compound & symmetry & case & functional & remark & result \\
\hline
one Na atom adsorbed on a monolayer of h-BN & - & - & DFT-PBEsol & the same calculation in r2SCAN+rVV10 missed its lab check on metal adatoms & adsorption energy relative to the free atom (negative = bound) -0.054 eV \\
α-quartz SiO2(10-10) with 7.6 vicinal silanols per nm², after replacing 5.3 OH per nm² by F & - & 1.31 nm² surface cell & r2SCAN+rVV10 & from a provisional projection & mean ICOHP of the intact Si–O back bonds before modification, for surface Si bonded to 1 F of the added atoms -9.03 eV; ICOHP_avg,after of retained Si–O back bonds for surface Si coordinated by 1 added F -9.14 eV \\
bare Ir(111) & - & C atom (bonded to 3 H and N; one of 4 alike) of intact adsorbed Zr(NEtMe)4, coverage 0.63 per nm² & RPBE ΔSCF on r2SCAN+rVV10 geometries & not checked against measurements & core-level C 1s binding-energy shift (relative to C bonded to 3 H and N in gaseous Zr(NEtMe)4, a mean over 4 such atoms, after adding the adsorbate-free surface's work function) -0.77 eV \\
a-In–Ga–Zn–O with cation ratio In:Ga:Zn = 1:4:1 & - & O atom (neighbours Ga at 1.85 Å (which has 4 O), Ga at 1.92 Å (5 O), Ga at 1.95 Å (4 O); 3.72 Å from the defect) at interstitial H (charge -1; as H on metal; nearest metals In at 1.9 Å, Ga at 1.9 Å, Zn at 2.6 Å, Ga at 2.8 Å and Zn at 3.1 Å) & LAK ΔSCF on r2SCAN geometries & not checked against measurements; a learned potential made the glass; usually not the lowest form at this charge; includes a lasting rearrangement of the glass; without the cell's charged background, about 0.2 eV higher per unit of positive charge & core-electron binding energy shift ΔCEBE of O 1s from the O mean in the defect-free film -0.15 eV \\
the second transition state in the aqueous cleavage of the Si-O bond of Si-OH at a corner of the cube Si8O12, whose other corners bear H (a cluster model of SiO2) by acid hydrolysis with H3O⁺ & - & 3 further explicit waters, etchant at 1 mol/L, associative path; at this point: Si-O breaks and 2 H transfers & B3LYP-D4/C-PCM & - & Si-O bond distance (bond to the leaving group) 2.290 Å; unsigned wavenumber of the imaginary mode 116 1/cm \\
amorphous Ga-Zn-O with Ga:Zn = 5:1 & - & Zn atom (bonded to 5 O at 2.01 to 2.13 Å), defect-free, melt-quenched sample 4 & HSE06 on r2SCAN geometries & such values missed their lab check; a learned potential made the glass; the sign means little, as η is near 1 & ⁶⁷Zn NMR quadrupolar coupling parameter C_Q -9.2 MHz \\
TaI5 adsorbed on Al-terminated Al3Ta(110) precovered with 17.2 Al per nm² & - & 1.4 nm² cell & rev-vdW-DF2 & the surface itself rearranges & closest Ta(ads)–Al(surf) contact 2.73 Å; closest I(ads)–Al(surf) contact 2.84 Å; r$_{max}$(Ta–I), adsorbate-internal bonds 3.03 Å \\
monoclinic ZrO2 & P21/c & F on O's site next to a vacancy of O, in the lowest form on its migration path & DFT-r2SCAN & a rival form or path lies close; not checked against measurements & charge-state +1 relaxation volume, Fermi level pinned to the valence band edge -1.9 Å³; relaxation volume for q = +1, E$_F$ at the CBM -1.8 Å³ \\
amorphous In-Zn-O with In:Zn = 5:1 & - & In atom (with a share of the trapped electrons; neighbours O at 2.15, 2.19, 2.25, 2.29 and 2.37 Å; nearest metal Zn at 2.88 Å; 2.88 Å from the defect) at interstitial H (charge -1; as a hydroxyl; nearest metals Zn at 2.5 Å, In at 2.7 Å, In at 2.9 Å, In at 2.9 Å and In at 3.1 Å) & DFT-r2SCAN & a learned potential made the glass; it may ionize in a larger cell; metals trap two of the electrons, and in HSE06 such forms are almost never as stable as charge +1; includes a lasting rearrangement of the glass & s-electron gain inside the atomic sphere vs. the same atom with no defect 0.09 \\
Si$_{0.5}$Ge$_{0.5}$(100)-(2×1) with the dangling bond of every dimer atom saturated by one Cl & - & surface Si atom (bonded to 3 Ge, and to O of the adsorbate; 3.2 Å below the adsorbate-free surface's top heavy atom) beside reacted O2 (split into 2 × O (on Si)), adsorbed at a surface density of 0.82 × 10¹⁴ per cm² & r2SCAN+rVV10 & one random arrangement of the alloy; other products may be lower & minimum bond distance r$_{min}$(Si–Ge) 2.35 Å; longest Si–Ge bond 2.41 Å; d(Si–O_ads) 1.65 Å \\
hydroxylated bixbyite In$_2$O$_3$(111) surface with 3.4 bridging OH/nm² & - & band of the Hf-O stretch of O bonded to Hf and three In (mixed with the symmetric In-O stretch of O bonded to Hf and three In; one mode per cell) at the reacting site after the step O-H* + HfCl4 → O-HfCl3* + HCl, cell area 1.8 nm² & rev-vdW-DF2 & such values missed their lab check in r2SCAN+rVV10; noisy force constants; the product may have lower forms & harmonic wavenumber 665 1/cm \\
monoclinic hafnia & - & F–Lu complex (FO–LuHf), charge +1, spin 1/2, on the O site with 3 Hf at a mean 2.08 Å, about C1 symmetry, nucleus: Lu with 6 O at 2.14 to 2.38 Å and 1 F at 2.22 Å, part of the defect, 2.38 Å from the atom with the most spin & DD-PBE0 on HSE06 geometries & - & integrated spin magnetization in the atom's Voronoi volume 0.003 electrons \\